Calculated properties

formula  system  functional  remark  result
substitutional N on the O site near the a-SiO2/a-InGaZnO4 interface, model 2  in the amorphous InGaZnO4, 3.5 Å away from interface 1  HSE06  one site in one model; a metastable level; the glass itself may hold the carrier; includes a wider rearrangement of the stack; an unsure charge correction; this method missed its lab check  E(+3/+1) − E_V, with E_V of amorphous InGaZnO4 2.47 eV
N_O near the a-Al2O3/a-InGaZnO4 interface  in the amorphous InGaZnO4, 2.7 Å away from interface 2  HSE06  one site in one model; the defect moves or rebonds away from this site; an unsure charge correction; this method missed its lab check  E(+5/+4) − E_V, with E_V of amorphous InGaZnO4 1.34 eV